First-principles data

silicon substituted for carbon near the interface of SiO2 with the (1-100) face of 4H-SiC, in 4H-SiC, 2.1 Å from interface 2, site coordinated by 4 Si by HSE (remark: one site in one model; a metastable level; includes a wider rearrangement of the stack; its depth differs with its charge; this method missed its lab check; includes rebonding) → vertical level above valence band of 4H-SiC (charge +2 to +1) 2.76 eV, relaxation energy after the vertical transition (charge +2 to +1) 1.56 eV, mass-weighted displacement ΔQ between the charge states (+2/+1) 25.0 amu^½ Å